Calculations on Au1 Ga1 In2 (space group R3m, #160) with r2SCAN yield an E_f of -0.10 eV atom⁻¹.